Relaxed structures from a DFT study of these cases:
- solid Re(C13H19)(CO)2 (C13H19 has SMILES C=CCCc1c(C)c(C)c(C)[c-]1C); molecular crystal
- gaseous Re(C13H19)(CO)2 (C13H19 has SMILES C=CCCc1c(C)c(C)c(C)[c-]1C)

They can include metastable forms, forms that only their symmetry keeps from distorting, and reference structures, such as a clean host or a free molecule. Many lattices were held, and may come from another functional.

The crystal (Re(C13H19)(CO)2), relaxed in rev-vdW-DF2 with the lattice free:
{"group": "P2_1/c", "cell": {"a": 9.073, "b": 13.534, "c": 13.69, "beta": 127.8}, "sites": [["C", "4e", 0.0068, 0.2187, 0.3803], ["C", "4e", 0.0351, 0.184, 0.1866], ["C", "4e", 0.0369, 0.6778, 0.6252], ["C", "4e", 0.0533, 0.2123, 0.6793], ["C", "4e", 0.0979, 0.0934, 0.931], ["C", "4e", 0.1605, 0.1262, 0.3071], ["C", "4e", 0.1613, 0.6621, 0.1733], ["C", "4e", 0.1787, 0.5517, 0.1732], ["C", "4e", 0.1894, 0.1775, 0.418], ["C", "4e", 0.2347, 0.6706, 0.6876], ["C", "4e", 0.2925, 0.6322, 0.9365], ["C", "4e", 0.3114, 0.7314, 0.2167], ["C", "4e", 0.3412, 0.5777, 0.7107], ["C", "4e", 0.3668, 0.6764, 0.4597], ["C", "4e", 0.4942, 0.2045, 0.2336], ["H", "4e", 0.0148, 0.6408, 0.3962], ["H", "4e", 0.0193, 0.1813, 0.5939], ["H", "4e", 0.0327, 0.0247, 0.8785], ["H", "4e", 0.0489, 0.5144, 0.142], ["H", "4e", 0.0974, 0.053, 0.2941], ["H", "4e", 0.1463, 0.0801, 0.0261], ["H", "4e", 0.1601, 0.1709, 0.7627], ["H", "4e", 0.2091, 0.5307, 0.1092], ["H", "4e", 0.2223, 0.1069, 0.9364], ["H", "4e", 0.2492, 0.1241, 0.4947], ["H", "4e", 0.2764, 0.5136, 0.7201], ["H", "4e", 0.2919, 0.2377, 0.4527], ["H", "4e", 0.2925, 0.5224, 0.2652], ["H", "4e", 0.2975, 0.1116, 0.3285], ["H", "4e", 0.348, 0.5635, 0.6342], ["H", "4e", 0.3922, 0.2393, 0.6694], ["H", "4e", 0.4525, 0.1331, 0.1853], ["H", "4e", 0.4853, 0.1982, 0.3102], ["H", "4e", 0.4856, 0.5828, 0.7962], ["O", "4e", 0.3501, 0.5633, 0.0033], ["O", "4e", 0.4798, 0.6221, 0.5389], ["Re", "4e", 0.1943, 0.7408, 0.8238]]}

A free molecule (15 C, 19 H, 2 O and 1 Re atoms), relaxed in rev-vdW-DF2:
37
pbc="F F F"
H 2.737 -2.715 -0.541
H 1.185 -3.042 -1.349
H 1.367 -3.373 0.385
H 1.138 -2.448 2.437
H 0.798 -0.947 3.321
H 2.45 -1.289 2.756
H 2.206 -0.492 -2.809
H 0.639 -1.32 -2.941
H 0.732 0.444 -3.128
H 0.362 1.266 3.083
H 0.09 2.569 1.911
H 1.745 2.125 2.366
H -1.708 2.944 -1.921
H -0.994 1.526 -2.687
H 0.875 2.69 -1.687
H 0.002 3.001 -0.191
H -3.333 0.94 0.88
H -1.854 2.003 1.026
H -2.95 0.672 -1.533
O -2.281 -2.518 -1.773
O -2.554 -1.743 2.487
C -1.82 -1.749 -1.009
C -1.97 -1.283 1.578
C 1.64 -2.674 -0.418
C 1.381 -1.378 2.495
C 1.132 -0.41 -2.567
C 0.74 1.718 2.155
C -1.193 1.986 -1.707
C 0.144 2.252 -0.986
C -2.357 1.204 0.471
C -2.123 1.058 -0.928
C 1.196 -1.279 -0.107
C 1.103 -0.683 1.198
C 0.953 -0.241 -1.087
C 0.804 0.717 1.044
C 0.673 0.979 -0.372
Re -0.956 -0.509 0.147
